Computed values

DFT (r2SCAN) predicts that hexagonal GaZnPr [P6₃/mmc, no. 194] has a G-modulus of 52.9 GPa, a Young's modulus E of 127 GPa, a Poisson coefficient of 0.20, a calculated density of 6.81 g/cm^3, a bulk modulus of 68.9 GPa and a universal anisotropy of 0.55.

r2SCAN+rVV10 predicts that trigonal PdNi₂Te₆ [P-31m, no. 162] has a G-modulus of 27.3 GPa, a Young's modulus E of 70.7 GPa, a Poisson coefficient of 0.30, a calculated density of 7.84 g/cm^3, a bulk modulus of 52.2 GPa and a universal anisotropy of 1.7.

DFT (r2SCAN) gives tetragonal Sn₂AgMgCa [I-4m2, no. 119] a G-modulus of 23.1 GPa, a Young's modulus E of 60.3 GPa, a Poisson coefficient of 0.30, a calculated density of 5.38 g/cm^3, a bulk modulus of 50.9 GPa and a universal anisotropy of 0.42.

r2SCAN+rVV10 gives monoclinic Sn₂AgSbSe₄ [P2/m, no. 10] a G-modulus of 23.7 GPa, a Young's modulus E of 63.1 GPa, a Poisson coefficient of 0.33, a calculated density of 6.53 g/cm^3, a bulk modulus of 61.8 GPa and a universal anisotropy of 1.8.

r2SCAN+rVV10 predicts that rhombohedral CdBr₂ [R-3m, no. 166] has a G-modulus of 10.4 GPa, a Young's modulus E of 26.9 GPa, a Poisson coefficient of 0.29, a calculated density of 5.24 g/cm^3, a bulk modulus of 19.4 GPa and a universal anisotropy of 1.6. In experiments on CdBr2 (C19, R-3m), the density is 5.192 g/cm³.

DFT (r2SCAN) gives triclinic Mo₂NbTa₂Ti₄ [P-1, no. 2] a G-modulus of 55.3 GPa, a Young's modulus E of 149 GPa, a Poisson coefficient of 0.35, a calculated density of 9.14 g/cm^3, a bulk modulus of 165 GPa and a universal anisotropy of 0.26.

DFT (r2SCAN) predicts that orthorhombic Ti₂Ge₃ [Cmce, no. 64] has a G-modulus of 59.7 GPa, a Young's modulus E of 153 GPa, a Poisson coefficient of 0.28, a calculated density of 6.21 g/cm^3, a bulk modulus of 116 GPa and a universal anisotropy of 0.28.

DFT (r2SCAN) gives triclinic GaCu₂LaCa₂O₇ [P1, no. 1] a G-modulus of 58.2 GPa, a Young's modulus E of 151 GPa, a Poisson coefficient of 0.30, a calculated density of 5.31 g/cm^3, a bulk modulus of 122 GPa and a universal anisotropy of 0.21.

r2SCAN+rVV10 gives rhombohedral PtLa₂Se [R-3m, no. 166] a G-modulus of 26.0 GPa, a Young's modulus E of 69.5 GPa, a Poisson coefficient of 0.34, a calculated density of 8.12 g/cm^3, a bulk modulus of 71.3 GPa and a universal anisotropy of 0.36.

DFT (r2SCAN) gives orthorhombic AgSr₂GeSi₂ [Fmmm, no. 69] a G-modulus of 44.8 GPa, a Young's modulus E of 107 GPa, a Poisson coefficient of 0.20, a calculated density of 4.68 g/cm^3, a bulk modulus of 57.1 GPa and a universal anisotropy of 0.50.

r2SCAN+rVV10 gives orthorhombic InLa₂Sb [Cmcm, no. 63] a G-modulus of 27.2 GPa, a Young's modulus E of 69.4 GPa, a Poisson coefficient of 0.28, a calculated density of 6.24 g/cm^3, a bulk modulus of 52.0 GPa and a universal anisotropy of 1.1.

DFT (r2SCAN) predicts that TiPt8 [I4/mmm] has a G-modulus of 91.3 GPa, a Young's modulus E of 246 GPa, a Poisson coefficient of 0.35, a calculated density of 19.6 g/cm^3, a bulk modulus of 266 GPa and a universal anisotropy of 0.32.